Simulation summary

Crystal; Method; Remark; Dissociation energy at 0 K [eV]
the gas-phase dissociation ZrCl2(OH)⁺ → ZrCl2⁺ + OH; ωB97M-V//ωB97X-D3(BJ); not checked against measurements; 5.50
gas-phase dissociation Al(EtCp)Me⁺ → Al(EtCp) + CH3⁺; ωB97M-V//ωB97X-D3(BJ); not checked against measurements; 5.93